According to DFT-HSE06, La8SbPTe6 (C2/m, no. 12) (remark: doubtful: it includes the strain energy of another functional's geometry) has an energy of formation of -1.8 eV/atom.
At the PET-OMAD-S (machine-learned potential) level, K4Li2AlGaP4 (I222, no. 23) shows an energy of formation of -0.6 eV/atom.